With rev-vdW-DF2, we obtain for TiTe2 in Pa-3 a net magnetic moment μ of 0.06 Bohr magnetons per atom. Calculations on Fe3Ga in Pm-3n with v2-sregTM yield a net magnetic moment μ of 1.77 Bohr magnetons per atom. Calculations on a sheet of CdSn5O6 (+1.6% biaxial strain in its plane) with LDA (remark: doubtful) yield a valence band maximum below the vacuum level of 5.09 eV. Calculations on TaPt3Se8 in C2/m (at 2 GPa) with r2SCAN+rVV10 yield a DOS near E_F (about ±0.4 eV) of 0.291 states/eV per atom.